Simulation summary

compound & case & method & remark & net Bader charge of the lower NiSi$_{2}$ layer normalised by area [e/nm²] & Bader charge per area on the Ta (positive = electron loss) [e/nm²] & Bader net charge per unit area, upper NiSi$_{2}$ [e/nm²] \\
\hline
Si-terminated fluorite NiSi2(111) / 4 atomic planes of bcc Ta(110) / Si-terminated fluorite NiSi2(111) junction & bottom-to-top order, 5:8:5 commensurate interface supercell (surface cells per layer), max. strain 1.2%, layer-to-layer twist of close-packed rows 25°, then 25°, top and bottom electrodes aligned & DFT (r2SCAN) & an idealized interface & -4.1 & 8.2 & -4.1 \\